DFT results

- CaSnSr [No. 216]: PET-OMat-S (machine-learned potential) lowest Γ-point phonon frequency excluding acoustic modes (imaginary reported as negative) 116.8 cm-1
- GeO₂ [No. 70]: GGA-PBEsol Hill-averaged shear modulus G_H 89.79 GPa, polycrystalline Young's modulus (Hill) 231.3 GPa, elastic stiffness coefficient c11 346.7 GPa, elastic stiffness coefficient c12 85.11 GPa, elastic stiffness coefficient c13 130.2 GPa, elastic stiffness coefficient c33 255.6 GPa [measured: GeO2 (amorphous): shear modulus = 18 GPa, Young's modulus = 43.1 GPa]